Crystal  Symmetry  Case  Method  Remark  Result
IrRuO4  I4_1md  (110) facet, film thickness 11.2 Å  r²SCAN  -  work function 5.92 eV
CsBeCl3  C2/m  (110) surface, 7.0 Å film  PBEsol  -  ionization potential 6.47 eV
AlInSe3  -  neutral missing Se atom (next to 3 Al) in a sheet, periodic cell with 45 atoms  HSE06  -  calculated widest gap near the Fermi level 1.120 eV; calculated gap between filled and empty levels 1.120 eV
SnNiZr4  P4/mcc  neutral missing Ni atom, vs. pure elements, 24 atoms/cell  LDA  doubtful: it includes the strain energy of another functional's geometry  defect formation energy 2.09 eV
AlB7P6As2  P3m1  neutral B self-interstitial, periodic cell with 48 atoms  r²SCAN  -  largest shift of a host atom 0.176 Å
pyrite-type RhO2  -  (110) facet, film thickness 3.4 Å  mBEEF  -  density of states within about 0.2 eV of the Fermi level 0.393 states/eV per atom
SnNiPdTi  F-43m  (110) facet, film thickness 11.0 Å  PBEsol  -  work function 4.49 eV
Ag4TeSe5  I4/m  -  HSE06  -  density of states within about 0.2 eV of the Fermi level 0.446 states/eV per atom